DFT results

At the GGA-PBEsol level, rutile TiO2 with 2 Al for Ti and 1 Mo for Ti in 8 formula units (lowest arrangement found, stress-free, space group C2, the ideal rutile cell's axes a ≤ b) (remark: not checked against measurements; functionals give different space groups; the cell is polar, so this may be a frozen ferroelectric's response; undoped rutile TiO2 comes out much too soft; includes local shifts around the defects) shows a polarization P from ionic displacements and formal charges of 10.2 μC cm⁻².

At the r²SCAN level, an O atom (bonded to 3 Ga; 2.59 Å from the defect) at an O vacancy holding one H (charge -1; as H on metal; the missing O was bonded to 1 In and 2 Ga; nearest metals Ga at 1.6 Å, In at 1.7 Å, Ga at 2.1 Å, Ga at 3.2 Å and Ga at 3.8 Å) in In-Ga-O in the amorphous phase (In:Ga at. ratio 1:2) (remark: such values missed their lab check; a learned potential made the glass; metals trap two of the electrons, and in HSE06 such forms are almost never as stable as charge +1) shows a C_Q(¹⁷O) of 5.24 MHz and a quadrupole asymmetry parameter η of 0.24.

According to optB88-vdW on rev-vdW-DF2 geometries, an ordered monolayer of the amine C8H19N (R-NH2 → RNH2*, R = octyl) on bare rutile GeO2(110) (2.8 molecules per nm², 1 per cell) (remark: not checked against measurements; sensitive to the slab's thickness) has a reaction energy per molecule relative to the uncoated surface and gas-phase molecules (negative = favorable) of -2.73 eV.

At the DD-r2SCAN level, the (Sn_Si + N_i) complex in diamond cubic Si (μ_tot(q = +1) = 0 μB, μ_tot(q = 0) = 1 μB) (remark: such values missed their lab check) shows an emission linewidth at 0 K for electron capture by the +1 charge state of 0.11 eV and an emission FWHM at 0 K for hole capture in charge state 0 of 0.11 eV.

According to harmonic transition-state theory on r2SCAN+rVV10//rev-vdW-DF2, the splitting of surface-bound H2O2 into 2 surface-bound OH fragments on molybdenum(110) with a pre-existing oxygen coverage of 10.7 atoms per nm² (simulation cell of 1.12 nm² in the surface plane) (remark: the same calculation in rev-vdW-DF2 missed its lab check on clean surfaces' barriers; the layer has a lower arrangement that the search missed; no saddle, as the path falls straight to the products) has a log10 of the reverse rate coefficient in s⁻¹ per surface site at 300 °C, for unit coverages of the reacting species of -34.0.

At the optB86b-vdW on r2SCAN geometries level, Rh_i diffusion in cubic HfC (Fm-3m) (remark: not checked against measurements) shows a migration energy for three-dimensional diffusion of 1.56 eV, a formation energy of the highest transition state for Rh migration, referenced to bulk Rh of 8.89 eV, an E_int − E_min, with E_int for the true interstitial and E_min for the lowest-energy form, on a host site of 1.08 eV and an Em for the direct interstitial mechanism, solute never residing on a host site of 0.48 eV.

At the PBE0-D3(BJ)//ωB97X-D3(BJ) level, the product complex (PC) for the abstraction WBr5(g) + SiCl3(g) → WBr4(g) + SiBrCl3(g) (on the triplet surface) (remark: not checked against measurements; strong spin-orbit coupling is left out) shows an enthalpy relative to the separated reactants at 298 K of -202.2 kJ/mol.

According to r2SCAN+rVV10, a V atom (in C6H18N3V; bonded to 3 N, and to O of the surface) of the adsorbed product of the step O-H* + V(NMe2)4 → O-V(NMe2)3* + HNMe2 on OH-terminated α-cristobalite SiO2(101) bearing 4.9 single Si–OH groups per square nanometer (at a coverage of 0.61/nm²) (remark: the product may have lower forms) has a min. V-N bond distance of 1.84 Å, a largest bonded V–N distance of 1.90 Å, a V–O(surf) bond length of 1.83 Å and a height along the surface normal, measured from the adsorbate-free slab's topmost heavy atom of 1.5 Å.

At the HSE level, Ga_Ge in triclinic ordered GeSe0.25S0.75 (P-1) (ordered alloy, Wyckoff position 2i, coordinated by 3 S at an average distance of 2.44 Å) shows a d_min(Ga–S), q = +1 of 2.28 Å, a gallium displacement from the lattice site in the +1 charge state of 0.35 Å, a d_min(Ga–S), q = 0 of 2.40 Å, a gallium displacement from the lattice site in the 0 charge state of 0.12 Å, a d_min(Ga–S), q = -1 of 2.60 Å and a gallium displacement from the lattice site in the -1 charge state of 0.22 Å.

At the PBEsol on HSE06 geometries level, the (F_O + Ti_Hf) complex in ordered Hf0.5Zr0.5O2 (Pc) (polar orthorhombic phase, Hf and Zr in alternate (001) planes, charge 0, spin 1/2, on the O site with 2 Hf and 1 Zr at a mean 2.11 Å, about C1 symmetry, nucleus: O with 1 Hf at 2.02 Å, 1 Zr at 2.11 Å and 1 Ti at 2.12 Å, 2.12 Å from the atom with the most spin) shows an isotropic hyperfine interaction with the oxygen-17 nucleus of 3.13 MHz, a ¹⁷O dipolar hyperfine coupling T (A∥ = a_iso + 2T) of -2.02 MHz, a CQ(¹⁷O) of 1.54 MHz and a Voronoi spin population of the atom of 0.019 electrons.

At the RPBE + transition-state theory with a kT/h prefactor level, a •Ge≡Si3 dangling-bond center close to the SiO2/relaxed Si0.75Ge0.25(001) interface (0.5 Å into the Si0.75Ge0.25 from interface 2, total charge 0, reaction: Ge• + H2O → Ge-OH + H) (remark: one path at one site in one model; the released atom ends up bonded, not free; not checked against measurements) shows a log10(k_rev/s⁻¹) with zero-point energy correction at 125 °C of 6.6 and a log10(k_rev/s⁻¹) with zero-point energy correction at 400 °C of 9.4.

At the HSE06 on r2SCAN geometries level, a Zn atom (bonded to 4 O; 3.30 Å from the defect) at interstitial H (charge +1; as a hydroxyl; nearest metals Zn at 2.6 Å, In at 2.7 Å, In at 3.0 Å, In at 3.0 Å and In at 3.0 Å) in amorphous oxide with a metal composition of In:Ga:Zn = 2:1:1 (remark: such values missed their lab check; a learned potential made the glass; includes a lasting rearrangement of the glass) shows a ⁶⁷Zn quadrupolar coupling constant C_Q of 16.9 MHz.

According to ωB97X-D3(BJ), the transition state of the gas-phase protolysis Ir(acac)3 + HI → Ir(acac)2I + Hacac (singlet path; Hacac: acetylacetone (enol), acac: acetylacetonate) has a breaking Ir–O bond length of 2.08 Å, an Ir-O Mayer bond order (breaking bond) of 0.55, a breaking H–I bond length of 2.20 Å, a H-I Mayer bond order (breaking bond) of 0.26, a r(Ir–I) for the bond being formed of 3.47 Å and a forming-bond Ir-I Mayer BO of 0.29.

At the r2SCAN ΔSCF on r2SCAN+rVV10 geometries level, a surface Hf atom (bonded to 6 O, and to Cl of the adsorbate; 1.1 Å below the adsorbate-free surface's top heavy atom) beside the adsorbed product of the step O-H* + O-HfCl3* → (O)2HfCl2* + HCl (earlier: HfCl4 binds at O-H and loses Cl as HCl) on hydroxylated (001) face of monoclinic-phase HfO2 bearing 7.6 bridging OH groups per square nanometer (at a coverage of 0.95/nm²) (remark: its lab check passed, but had no case like this; the product may have lower forms; less sure for a transition metal in a compound) shows a Hf 4f7/2 core-level shift with respect to the substrate line of 0.46 eV, an initial-state contribution to the Hf 4f7/2 core-level shift relative to the substrate peak of 0.32 eV and a Hf 4f7/2 final-state shift vs. the substrate line of 0.14 eV.

According to rev-vdW-DF2 on r2SCAN+rVV10 geometries, one triplet O2 molecule in borosilicate glass with a 4:15 molar ratio of boron to silicon (model composition Si30B8O72) (lowest-energy solute site in one amorphous cell, centred 3.15 Å from the nearest atom of the solute-free host, minimum solute–host separation r(O–O) = 3.07 Å) (remark: not checked against measurements; the glass is a bond-switching model; the search can miss sites where the gas takes an electron or reacts) has an E_sol (vs. free gas, < 0 if bound) of -0.27 eV.

At the r2SCAN-D4//ωB97X-D3(BJ) level, the gas-phase ion-pair formation e⁻ + NMe3 → NMe2⁺ (rearranged) + CH3⁻ + e⁻ (parent molecule: trimethylamine) (remark: not checked against measurements) shows a thermodynamic energy threshold E_thr at 0 K of 9.01 eV.

At the HSE06 on r2SCAN geometries level, Li interstitial at a threading edge dislocation in hexagonal AlN (P63mc) (Burgers vector 1/3⟨11-20⟩, line along [0001], glide plane (1-100), core structure: 4 ring, one defect per 10.0 Å of line) (remark: the same calculation in r2SCAN missed its lab check in Si; the clean core has a lower form, which was corrected for; the core shifts or is rebuilt, so it depends on the defects' spacing) shows a defect–dislocation binding energy at EF = EV + 0.5 eV, positive for attraction of 1.53 eV and a defect–dislocation binding energy at EF = EV + 3.72 eV, positive for attraction of 2.65 eV.

According to PBEsol ΔSCF on r2SCAN+rVV10 geometries, a surface N atom (bonded to H and 3 Ti, and to Hf of the adsorbate; donating an H bond to F; level with the adsorbate-free surface's top heavy atom; one of 3 alike) beside intact adsorbed HfF4 on NH-terminated TiN(111) (1 ML of NH on the sites of the next N layer) (at a coverage of 1.08/nm²) (remark: its lab check passed, but had no case like this; an idealized termination) has a N 1s binding energy (referenced to the Fermi level, calibrated to one measured line) of 396.87 eV and a N 1s core-level shift with respect to the substrate line of -0.56 eV.

According to r2SCAN ΔSCF on r2SCAN+rVV10 geometries, an O atom (bonded to Si of the surface) of reacted O2 (split into O (on N) and O (on Si)) on a-Si2N2O terminated by NH2 (1.7 nm⁻²), OH (3.4 nm⁻²) and NH (3.4 nm⁻²) (at a coverage of 0.85/nm²) (remark: not checked against measurements; one small patch, and a learned potential made the glass; the surface is metastable, as it has a lower form; other products may be lower) has an O 1s XPS shift due to initial-state effects, relative to O with 2 bonded H neighbors in H2O vapor of -0.48 eV.

At the HSE level, interstitial H near the interface of pseudomorphic Ge on Si(001) (4.1 Å into Si from interface 1, 2 Si bonds at q = +1, 1 Si bonds at q = -1) (remark: one site in one model; one charge is only metastable; its depth differs with its charge; this method missed its lab check; includes rebonding) shows a ΔQ (+1/-1) of 5.2 amu^½ Å.

According to ωB97M-V/SMD//B3LYP-D4, H3O⁺-mediated Si–O bond hydrolysis in SiF3–OSi(OH)3 (SiO2 cluster model) in aqueous solution (2 extra explicit H2O, [etchant] = 1 M, associative pathway) (remark: this method missed its lab check; the change with temperature is unreliable; probably too high, as the hydronium must stay beside the bond) has a Δ‡G at 80 °C (greatest increase from the reactants or any preceding local minimum) of 82.2 kJ/mol, a log10(k_Eyring/s⁻¹) per bond at 80 °C with 1 mol/L etchant of 0.7, a Δ‡G at 160 °C (greatest increase from the reactants or any preceding local minimum) of 99.0 kJ/mol and a log10(k_Eyring/s⁻¹) per bond at 160 °C with 1 mol/L etchant of 1.0.

At the PBEsol on r2SCAN+rVV10 geometries level, Ruddlesden-Popper Sr5Ti4O13 with 1 Al for Ti and 1 Nb for Ti in 2 formula units (lowest arrangement found, stress-free, space group C2, the ideal Ruddlesden-Popper cell's axes a ≤ b) (remark: not checked against measurements) shows an average a-axis dynamical effective charge of niobium of 6.24 e, a site-averaged b-axis Born effective charge of niobium of 6.25 e, a mean cc component of the Born effective charge tensor of Nb of 7.92 e, an average a-axis dynamical effective charge of aluminum of 4.07 e, a site-averaged b-axis Born effective charge of aluminum of 4.07 e and a mean cc component of the Born effective charge tensor of Al of 4.12 e.

According to RPBE//rev-vdW-DF2, the reaction chd* → cyclo[CH2CHCHCHCHCH]* + H* on Ru(0001) precovered with 3.1 Me-amd per nm² (1.59 nm² cell, Me-amd: N,N'-dimethylacetamidinate, chd: 1,3-cyclohexadiene) (remark: any barrier to entering the layer is left out) has an Ea,app (from the gas-phase reactant) of 3.51 eV.

At the r²SCAN level, an O atom (neighbours Ga at 1.85 Å (which has 4 O), Ga at 1.91 Å (4 O), Ga at 2.05 Å (4 O); 2.38 Å from the defect) at an O vacancy holding two H (charge 0; as two H on metals; the missing O was bonded to 3 Ga and 1 Zn; nearest metals Ga at 1.7 Å, Ga at 2.0 Å, Ga at 2.4 Å, Zn at 2.7 Å and Ga at 3.5 Å) in amorphous oxide with a metal composition of In:Ga:Zn = 1:4:1 (remark: not checked against measurements; a learned potential made the glass; with the core hole its sign may differ) shows an initial-state oxygen 1s core-electron binding energy minus its mean value in the film without defects of 0.60 eV and an initial-state ΔBE(O 1s) vs. the same atom without the defect of 0.74 eV.